compound	symmetry	system	functional	largest principal value of the r2SCAN+U BTE lattice thermal conductivity tensor at 300 K [W/mK]	average κ_L at 300 K without isotope scattering (r2SCAN+U, phonon BTE) [W/mK]	Γ_4ph/Γ_total of heat-carrying phonons at 300 K (r2SCAN+U, BTE) [%]	thermal-conductivity-weighted median phonon mean free path Λ_50 at 300 K (Boltzmann transport, r2SCAN with Hubbard U) [nm]	lattice thermal conductivity along the a axis at 300 K from the Boltzmann transport equation with r2SCAN+U [W/mK]	b-axis lattice thermal conductivity κ_l at T = 300 K from Boltzmann transport theory at the r²SCAN+U level [W/mK]
barium nickel trioxide	P63cm, no. 185	temperature: 300	r2SCAN+U	39.52	16.08	11.7	21.5	2.66	2.66
CoAlO3	R-3	temperature: 300	r2SCAN+U+rVV10	47.84	47.34	2.0	93.3	47.84	47.84